Simulation summary

PET-MAD-S 1.6 (machine-learned potential) predicts that Hf1 Si1 Ti1 (space group I4/mmm, #139) has a minimum optical phonon frequency ω_min at the Γ point (imaginary modes negative) of 95.23 cm⁻¹. HSE12s predicts that VO₂(R) (at 5 GPa) has a minimum optical phonon frequency ω_min at the Γ point (imaginary modes negative) of -90.66 cm⁻¹. GGA-PBEsol gives C1 Mg2 Rh6 (space group Fm3̄m, #225) a minimum optical phonon frequency ω_min at the Γ point (imaginary modes negative) of 105.9 cm⁻¹, an electron-phonon coupling constant λ of 0.245 and a mean free path of electrons at 300 K of 7.757 nm. GGA-PBEsol predicts that Ca2Au3Ga (space group Cm) has a minimum optical phonon frequency ω_min at the Γ point (imaginary modes negative) of 56.19 cm⁻¹, an electron-phonon coupling constant λ of 0.465 and a mean free path of electrons at 300 K of 6.279 nm.